DFT results

With rVV10, we obtain for BiSbAlS4Br (Cm) (-1.6% biaxial strain in the (001) plane) a volume per atom of 24 Å^3/atom.